DFT results

Task: estimate the transition-state theory on r²SCAN+rVV10 (no better than guessing on published processes) result for the initial uptake of MoCl5 after the inhibitor (dimethylamino)trimethylsilane (100 Pa; a layer with a one-molecule gap in each cell wherever it stays, which leaves bare Al2O3 with none) on bare Mo(110) versus bare amorphous Al2O3 (10 Pa precursor partial pressure) (remark: this method missed its lab check on sticking probabilities; first steps on ideal surfaces, not a film's selectivity; one patch of a glass that a learned potential made; this approach missed its lab check on selectivity; uptake on Mo(110) may be too high; uptake on bare Al2O3 may be too high).
Answer: log10 of the uptake rate on Mo(110) over that on bare Al2O3 (250 °C) 0.0, log10 of the uptake rate on Mo(110) over that on bare Al2O3 (400 °C) 0.0 and log10 of the uptake rate on Mo(110) over that on bare Al2O3 (550 °C) 0.0